amorphous 4:1:1 indium-gallium-zinc oxide, O atom (neighbours Ga at 1.82 Å (which has 4 O), In at 2.10 Å (4 O), In at 2.14 Å (5 O); 2.39 Å from the defect) at an O vacancy (charge 0; the missing O was bonded to 2 In and 1 Ga; nearest metals Ga at 1.6 Å, In at 1.8 Å, In at 2.5 Å, In at 3.3 Å and In at 3.5 Å) by r2SCAN ΔSCF (remark: not checked against measurements; a learned potential made the glass) => O 1s XPS binding energy shift vs. the mean over O atoms in the defect-free film 0.33 eV
a-InGaZnO4 model prepared by cooling at 270 K/ps, O atom (neighbours Zn at 1.88 Å (which has 4 O), Zn at 1.97 Å (3 O), Zn at 1.98 Å (4 O), Zn at 2.05 Å (4 O); 2.69 Å from the defect) at an O vacancy holding one H (charge -1; as H on metal; the missing O was bonded to 1 In, 1 Ga and 2 Zn; nearest metals Ga at 1.7 Å, Zn at 1.9 Å, In at 2.1 Å, Zn at 2.2 Å and Zn at 3.4 Å) by LAK ΔSCF on r2SCAN geometries (remark: not checked against measurements; a learned potential made the glass; metals trap two of the electrons, and in HSE06 such forms are almost never as stable as charge +1; without the cell's charged background, about 0.2 eV higher per unit of positive charge) => O 1s XPS binding energy shift vs. the mean over O atoms in the defect-free film -0.15 eV
amorphous 2:3:1 indium-gallium-zinc oxide, O atom (neighbours Zn at 1.89 Å (which has 4 O), In at 2.04 Å (4 O), In at 2.20 Å (6 O)), defect-free quenched configuration #3 by HSE06 ΔSCF on r2SCAN geometries (remark: not checked against measurements; a learned potential made the glass) => O 1s XPS binding energy shift vs. the mean over O atoms in the defect-free film -0.83 eV
hexagonal La2O3, pair made of an oxygen interstitial and zirconium at the lanthanum position, charge -1, atom: O with 1 Zr at 1.94 Å, 1 O at 2.42 Å and 3 La at 2.53 Å, part of the defect by r2SCAN ΔSCF (remark: such values missed their lab check) => O 1s core-level shift with respect to the site-averaged pristine bulk value -0.42 eV, initial-state contribution to the O 1s core-level shift relative to the average over O sites in the perfect crystal -0.61 eV, core-hole screening component of the O 1s XPS chemical shift with respect to the mean over oxygen sites in the defect-free crystal 0.19 eV
monoclinic HfO2(010) film contacted on both sides by Pt(111), O atom (bonded to 3 Hf at 1.99 to 2.16 Å; 2.7 Å from the defect's centre; 4.4 Å into the monoclinic HfO2(010) from the electrode's outer plane) at H on O's site (1.7 Å into the monoclinic HfO2(010) from the electrode's outer plane) in a stack by LAK ΔSCF on r2SCAN geometries (remark: atoms' shifts narrowly missed their lab check; one small model of the interface) => O 1s binding energy shift with respect to the same atom without the defect 0.34 eV
a-In-Ga-O (cation ratio In:Ga = 1:5), O atom (of a hydroxyl; neighbours Ga at 1.96 Å (which has 5 O), Ga at 2.20 Å (6 O), In at 2.34 Å (4 O); H at 0.970 Å; 0.97 Å from the defect) at interstitial H (charge -1; as a hydroxyl; nearest metals Ga at 2.3 Å, Ga at 2.7 Å, Ga at 2.7 Å, Ga at 2.7 Å and In at 2.8 Å) by LAK ΔSCF on r2SCAN geometries (remark: a learned potential made the glass; metals trap two of the electrons, and in HSE06 such forms are almost never as stable as charge +1; includes a lasting rearrangement of the glass; without the cell's charged background, about 0.2 eV higher per unit of positive charge) => O 1s XPS binding energy shift vs. the mean over O atoms in the defect-free film 1.13 eV
a-ZrO2/a-Al2O3 stack, O atom (bonded to 1 Al at 1.82 Å and 2 Zr at 2.09 to 2.11 Å; 2.4 Å from the defect's centre; at the interface) at an O vacancy (charge +1; spin moment 1 μB; 1.8 Å into the amorphous ZrO2 from the interface) in a stack by PBEsol ΔSCF on HSE06 geometries (remark: atoms' shifts narrowly missed their lab check; one small model of the interface; the mean of any spin-split line) => O 1s core-electron binding energy shift (ΔCEBE), zeroed at the interior average of the amorphous ZrO2 film without the defect 0.70 eV
monoclinic ZrO2, pair made of niobium at the zirconium position and germanium at the zirconium position, charge +1, atom: O with 1 Ge at 1.93 Å, 1 Nb at 2.13 Å and 1 Zr at 2.20 Å, 1.9 Å from the defect by PBEsol ΔSCF on r2SCAN geometries (remark: such values missed their lab check) => O 1s XPS chemical shift vs. the equivalent site in the defect-free crystal 0.45 eV, O 1s core-level shift with respect to the site-averaged pristine bulk value 0.23 eV
amorphous HfO2 on amorphous SiO2, O atom (bonded to 1 Si at 1.64 Å and 2 Hf at 2.26 to 2.33 Å; 2.6 Å from the defect's centre; 1.0 Å into the amorphous HfO2 from the interface) at interstitial H (charge -1; 1.5 Å into the amorphous SiO2 from the interface) in a stack by r2SCAN ΔSCF on HSE06 geometries (remark: atoms' shifts narrowly missed their lab check; one small model of the interface) => O 1s binding energy shift with respect to the same atom without the defect -0.04 eV
a-Al2O3/a-InGa3Zn2O8 stack, O atom (bonded to 3 Al at 1.77 to 1.87 Å; 2.4 Å from the defect's centre; 5.3 Å into the amorphous Al2O3 from the other interface) at an O vacancy (charge 0; 5.2 Å into the amorphous Al2O3 from the interface) in a stack by PBEsol ΔSCF on HSE06 geometries (remark: atoms' shifts narrowly missed their lab check; one small model of the interface) => O 1s core-electron binding energy shift (ΔCEBE), zeroed at the interior average of the amorphous Al2O3 film without the defect -0.06 eV, initial-state term of the O 1s XPS chemical shift, measured from the mean peak position within the amorphous Al2O3 layer of the model without the defect 0.25 eV, core-hole screening part of the oxygen 1s XPS peak shift from the mean position inside the defect-free amorphous Al2O3 layer -0.31 eV
clean cubic TaN(100) in a distorted geometry, O atom (bonded to Ru, and to Ta of the surface; one of 4 alike) of intact adsorbed RuO4, coverage 0.65 × 10¹⁴ cm⁻² by r2SCAN ΔSCF on r2SCAN+rVV10 geometries (remark: not checked against measurements; the thin slab distorts; the surface is metastable, as it has a lower form; partly dissociated, with a bond stretched by over 18%; may be in another magnetic state; the slab is probably too thin, so it may be 0.4 eV off; a bond of the surface opens) => ΔBE(O 1s) vs. O bonded to Ru in RuO4(g) (adsorbate-free surface work function Φ added) -5.97 eV, O 1s BE shift, initial-state part (adsorbate-free surface WF added, reference: O bonded to Ru in gas-phase RuO4) -3.35 eV, O 1s BE shift due to final-state effects, referenced to O bound to Ru in RuO4 vapor (WF of the adsorbate-free surface added to the BE) -2.62 eV
α-cristobalite SiO2(101) with 4.9 single silanols per nm², O atom (in C6H15O6Si; bonded to 2 O) of the adsorbed product of the step O-Si(OEt)3* + O3 → O-Si(OEt)2(OCHMe-OOOH)* (earlier: Si(OEt)4 binds at O-H and loses OEt as EtOH), coverage 0.61 per nm² by r2SCAN ΔSCF on r2SCAN+rVV10 geometries (remark: not checked against measurements; the product may have lower forms; less sure, as electrons probably drifted into a level that the hole pulls down) => ΔBE(O 1s) relative to the O atom bonded to 2 O atoms in O3(g) -6.32 eV, final-state relaxation contribution to the O 1s core-level shift, referenced to O bonded to 2 O in the free O3 molecule -2.08 eV
a-HfO2/a-Al2O3 stack, O atom (bonded to 4 Al at 1.81 to 2.11 Å; 3.9 Å into the amorphous Al2O3 from the interface) in a stack by HSE06 ΔSCF (remark: atoms' shifts narrowly missed their lab check; one small model of the interface) => O 1s chemical shift from the average binding energy in the bulk-like region of the amorphous Al2O3 0.61 eV
amorphous SiO2 on amorphous InGaZnO4, O atom (bonded to 1 O at 1.46 Å, 1 Zn at 2.13 Å, 1 Ga at 2.25 Å and 1 In at 2.35 Å; bonded to the added O; 3.3 Å into the amorphous InGaZnO4 from the interface) at interstitial O (charge 0; 3.2 Å into the amorphous InGaZnO4 from the interface) in a stack by HSE06 ΔSCF (remark: atoms' shifts narrowly missed their lab check; one small model of the interface; includes a wider rearrangement of the stack) => O 1s core-electron binding energy shift (ΔCEBE), zeroed at the interior average of the amorphous InGaZnO4 film without the defect 1.61 eV
a-In-Zn-O (cation ratio In:Zn = 1:5), O atom (of a hydroxyl; neighbours Zn at 1.97 Å (which has 4 O), Zn at 2.13 Å (4 O), In at 2.30 Å (5 O); H at 1.006 Å; 1.01 Å from the defect) at interstitial H (charge -1; as a hydroxyl; nearest metals Zn at 2.3 Å, Zn at 2.3 Å, Zn at 2.5 Å, Zn at 2.5 Å and In at 2.6 Å) by LAK ΔSCF on r2SCAN geometries (remark: a learned potential made the glass; it may ionize in a larger cell; metals trap two of the electrons, and in HSE06 such forms are almost never as stable as charge +1; without the cell's charged background, about 0.2 eV higher per unit of positive charge) => O 1s XPS binding energy shift vs. the mean over O atoms in the defect-free film 1.57 eV
a-Hf0.5Zr0.5O2/a-SiO2 stack, O atom (bonded to 3 Zr at 2.02 to 2.09 Å; 2.3 Å from the defect's centre; 5.2 Å into the amorphous Hf0.5Zr0.5O2 from the interface) at an O vacancy (charge 0; 5.6 Å into the amorphous Hf0.5Zr0.5O2 from the interface) in a stack by PBEsol ΔSCF on HSE06 geometries (remark: atoms' shifts narrowly missed their lab check; one small model of the interface; includes a wider rearrangement of the stack) => O 1s core-electron binding energy shift (ΔCEBE), zeroed at the interior average of the amorphous Hf0.5Zr0.5O2 film without the defect -0.03 eV, initial-state term of the O 1s XPS chemical shift, measured from the mean peak position within the amorphous Hf0.5Zr0.5O2 layer of the model without the defect 0.03 eV, core-hole screening part of the oxygen 1s XPS peak shift from the mean position inside the defect-free amorphous Hf0.5Zr0.5O2 layer -0.06 eV